| formula | symmetry | system | theory | remark | bulk modulus K [GPa] |
|---|---|---|---|---|---|
| tetragonal TiKRbCl₆ | I4̄, No. 82 | on the lattice of RbKZrCl6 | r²SCAN | - | 7 |
| monoclinic BiLaRb₂S₄ | P2/m, No. 10 | at 1 GPa | GGA-PBEsol | - | 46 |
| hexagonal TiS | P6₃/mmc, No. 194 | - | SevenNet-0 (machine-learned potential) | - | 130 |
| trigonal PtWSe₂Te₂ | P3̄m1, No. 164 | - | vdW-DF-C09 | doubtful: differences from other cells or methods may come from unequal k-meshes, smearings or other settings | 53 |
| tetragonal TiAlCuSe₄ | I4̄, No. 82 | - | GGA-PBEsol | - | 35 |
| trigonal In₄Bi₃Ni₅ | P3m1, No. 156 | - | PET-OMat-S (machine-learned potential) | - | 65 |
| tetragonal Ni₂Au₂Co | I4mm, No. 107 | - | EAM (force field) | - | 147 |
| hexagonal ZrIn₂C | P6₃/mmc, No. 194 | - | PET-OMAD-S (machine-learned potential) | doubtful: it relaxed to a cell whose proportions differ from the given one's by over 8% | 104 |
| monoclinic Sc₂CaSiO₆ | Cc, No. 9 | - | rigid-ion Morse (force field) | - | 103 |
| orthorhombic Al₂InSb₃ | Imm2, No. 44 | - | GGA-PBEsol | - | 50 |
| rhombohedral Ga₇N₃As₄ | R3m, No. 160 | - | MACE-MPA-0 (machine-learned potential) | - | 80 |
| Cd5ZnS2Te4 | P3m1 | - | r²SCAN | - | 47 |
| hexagonal TaKSe₂ | P6₃/mmc, No. 194 | - | MACE-MPA-0 (machine-learned potential) | - | 60 |
| orthorhombic NiCu | Pmma, No. 51 | on the lattice of CuPt | r²SCAN | - | 51 |
| orthorhombic In₃Ni₅ | Cmmm, No. 65 | - | GGA-PBEsol | - | 154 |
| orthorhombic Mo₃Ta₅N₈ | Amm2, No. 38 | - | r²SCAN | - | 359 |